Calculated properties

r²SCAN+rVV10 run on low-cristobalite SiO2 (101) facet terminated by single silanols at 4.9/nm², N atom (in a molecule with no bond to the surface; bonded to H, C and Si; accepting an H bond from O, donating an H bond to O; one of 2 alike) of intact adsorbed SiH2(NHtBu)2, coverage 0.61 per nm² finished: N–H bond length = 1.02 angstrom, N–C bond length = 1.49 angstrom, N–Si bond length = 1.73 angstrom, H···A distance as acceptor A in O–H···A = 1.87 angstrom, H···acceptor distance of the hydrogen bond donated to O = 2.10 angstrom, height along the surface normal, measured from the adsorbate-free slab's topmost heavy atom = 1.8 angstrom
r²SCAN+rVV10 run on clean Ru(0001) surface, N atom (in C8H20N2Si; bonded to H, C and Si, and to Ru of the surface) of reacted SiH2(NHtBu)2 (split into C8H21N2Si (on Ru) and H (on Ru)), coverage 0.63 per nm² (remark: other products may be lower) finished: N–H bond length = 1.02 angstrom, N–C bond length = 1.51 angstrom, N–Si bond length = 1.82 angstrom, N–Ru bond length to the surface = 2.25 angstrom, height along the surface normal, measured from the adsorbate-free slab's topmost heavy atom = 2.3 angstrom
r²SCAN+rVV10 run on β-Si3N4 (10-10) with surface densities of 4.5 nm⁻² for NH2 and 4.5 nm⁻² for NH, surface N atom (bonded to H and Si, and to Si of the adsorbate; accepting an H bond from N, donating an H bond to N; 0.1 Å above the adsorbate-free surface's top heavy atom) beside the adsorbed product of the step N-H* + SiMe3(NMe2) → N-SiMe3* + HNMe2, coverage 0.76 per nm² (remark: the product may have lower forms) finished: N–H bond length = 1.02 angstrom, N–Si bond length = 1.73 angstrom, r(N_surf–Si_ads) = 1.74 angstrom, H···acceptor distance of the hydrogen bond donated to N = 2.13 angstrom, H···A distance as acceptor A in N–H···A = 2.37 angstrom
r²SCAN+rVV10 run on fluorinated α-Al2O3(0001) surface with 15.3 bridging F atoms per nm², N atom (in NH; bonded to H, and to F and 2 Al of the surface) of reacted NH (turned into FHN (with F from the slab, on Al)), coverage 0.73 per nm² (remark: other products may be lower) finished: N–H bond length = 1.02 angstrom, N–F bond length to the surface = 1.42 angstrom, shortest N–Al bond length to the surface = 1.89 angstrom, d_max(N–Al) to the surface = 1.98 angstrom, height along the surface normal, measured from the adsorbate-free slab's topmost heavy atom = 0.2 angstrom